{"formula": "NiWTi2", "sg": "#225", "xc": "TM", "volume [Å³ per atom]": 14.5}
{"formula": "AsTeS2", "sg": "#1", "xc": "LDA", "remark": "doubtful", "hole mass (harmonic mean over directions) [m_e]": 0.425}
{"formula": "Mg2Pb2SSe3", "sg": "P3m1", "xc": "vdW-DF-cx", "volume [Å³ per atom]": 31.9}
{"formula": "CdCa2Se3", "sg": "#71", "xc": "vdW-DF3-opt2", "remark": "without LO-TO splitting", "highest zone-center phonon [cm⁻¹]": 277}
{"formula": "Na2Sb2STe2Se", "sg": "#1", "xc": "r2SCAN", "volume [Å³ per atom]": 30.9}
{"formula": "IrIn2", "sg": "P-62m", "xc": "PET-MAD-S 1.6 (machine-learned potential)", "bulk modulus [GPa]": 96}
{"formula": "SnIrTe4", "sg": "#12", "case": "+1.5% uniaxial strain along [001]", "xc": "PET-OMAD-S (machine-learned potential)", "remark": "without LO-TO splitting", "highest zone-center phonon [cm⁻¹]": 163}
{"formula": "SnTiHf2C4", "sg": "#156", "xc": "MACE-MPA-0+D3(BJ) (machine-learned potential)", "formation energy [eV per atom]": -0.02}
{"formula": "MgLi2Br4", "sg": "#65", "case": "+2.25% shear strain between [100] and [001]", "xc": "MACE-MPA-0 (machine-learned potential)", "energy relative to the unstrained cell [meV/atom]": 0.323, "shear stress [GPa]": 0.189}
{"formula": "BiIn2LaTeS3", "sg": "#6", "xc": "r2SCAN", "hole mass (harmonic mean over directions) [m_e]": 0.151, "highest zone-centre vibration of the computed cell [cm⁻¹]": 253.3, "energy of mixing from LaIn2BiTe4 and LaIn2BiS4 in the P2/m structure [meV/atom]": -12.13}
{"formula": "MnRb2I4", "sg": "#139", "case": "-1.5% biaxial strain in the (001) plane", "xc": "M06-SX", "largest spin moment on one atom [μB]": 4.565}
{"formula": "NbZrN2", "sg": "#174", "xc": "PBEsol", "lowest optical phonon at the zone centre (negative if imaginary) [cm⁻¹]": 184.8, "resistivity from phonons at 300 K (in the basal plane) [μΩ cm]": 105.1, "resistivity from phonons at 300 K (along c) [μΩ cm]": 54.16, "electron-phonon coupling constant λ": 0.470, "electrons' mean free path at 300 K [nm]": 3.292}
{"formula": "CdZn2Ti3", "sg": "#65", "xc": "LDA", "density of states within about 0.2 eV of the Fermi level [states/eV per atom]": 1.283, "largest spin moment on one atom [μB]": 0.000}
{"formula": "WTa4C2N3", "sg": "#156", "xc": "PBEsol", "formation energy [eV per atom]": -0.88}
{"formula": "SrHfF6", "sg": "R-3m", "case": "on the lattice of SrTiF6", "xc": "r²SCAN0", "computed band gap [eV]": 10.55}
{"formula": "Ag5LiSb2O8", "sg": "#81", "xc": "HSE06", "highest zone-centre vibration of the computed cell [cm⁻¹]": 716.0}
{"formula": "Al4HfZrN4", "sg": "P2/m", "xc": "rVV10", "formation energy [eV per atom]": -0.98}
{"formula": "A15 SnMo3", "sg": "#223", "xc": "r2SCAN", "lattice constant a [Å]": 5.093, "density [g/cm³]": 10.22, "mean distance to the nearest neighbour [Å]": 2.622, "expt.": "a = 5.094 Å (A15)"}
{"formula": "Bi2In3", "sg": "#164", "xc": "HSE03", "density of states within about 0.2 eV of the Fermi level [states/eV per atom]": 0.349}
{"formula": "La6Sb3Se2S", "sg": "C2/m", "xc": "HSE06", "density of states within about 0.4 eV of the Fermi level [states/eV per atom]": 0.350}
{"formula": "BaBS3", "sg": "#1", "xc": "mBEEF", "electron effective mass [electron masses]": 1.21}
{"formula": "Pt2YMg", "sg": "#123", "xc": "PBEsol", "formation energy [eV per atom]": -0.97}
{"formula": "Sr2La2S3OCl2", "sg": "#6", "xc": "HSE06", "formation energy [eV per atom]": -2.46}
{"formula": "AuCrTe4", "sg": "#10", "xc": "PET-OMat-S (machine-learned potential)", "remark": "not the ground state; without LO-TO splitting", "highest zone-center phonon [cm⁻¹]": 228}
{"formula": "CoPtNi2GeSi", "sg": "P4mm", "xc": "PBEsol", "density of states within about 0.4 eV of the Fermi level [states/eV per atom]": 0.708, "highest zone-centre vibration of the computed cell [cm⁻¹]": 397.3}
{"formula": "ordered In0.8Ga0.2N", "sg": "#166", "xc": "HSE06", "elastic constant C33 [GPa]": 404.5, "elastic constant C44 [GPa]": 104.1, "Poisson's ratio (Hill average)": 0.285, "longitudinal speed of sound in a polycrystal [km/s]": 6.302, "transverse speed of sound in a polycrystal [km/s]": 3.454, "elastic Debye temperature [K]": 503.0}
{"formula": "L12 Pd3Cr", "sg": "#221", "case": "-1.5% uniaxial strain along [001]", "xc": "MS0", "computed band gap [eV]": 0.00}
{"formula": "Pd3V2", "sg": "#139", "xc": "r²SCAN+rVV10", "remark": "doubtful: it includes the strain energy of another functional's geometry", "formation energy [eV per atom]": -0.23}
{"formula": "InSnNi2", "sg": "#123", "xc": "PBEsol", "volume [Å³ per atom]": 15.1}
{"formula": "AlRuY", "sg": "#189", "xc": "PET-OMAD-S (machine-learned potential)", "remark": "without LO-TO splitting", "highest zone-center phonon [cm⁻¹]": 335}
{"formula": "SnCu4Au", "sg": "#216", "xc": "r2SCAN", "electron-phonon coupling constant λ": 0.535, "electrons' mean free path at 300 K [nm]": 7.726}
{"formula": "SrNiSeO6", "sg": "P312", "case": "at 2 GPa", "xc": "PBEsol", "remark": "doubtful", "static dielectric constant": 10.9}